ordered W₀.₅Mo₀.₅S₂ in R3m by r2SCAN+rVV10 -> ΔE_f -1.03 eV per atom
Zr₄AgGa in I422, -2.4% uniaxial strain along [100] by PBEsol -> frequency of the lowest Γ-point optical mode (negative values denote imaginary frequencies) 92.23 1/cm
LiCdSb in F-43m by vdW-DF3-opt2 -> volume 24.7 Å^3/atom
ordered Ba₀.₈Ca₀.₂S in I4/mmm by HSE06 -> calculated VBM–CBM gap 3.05 eV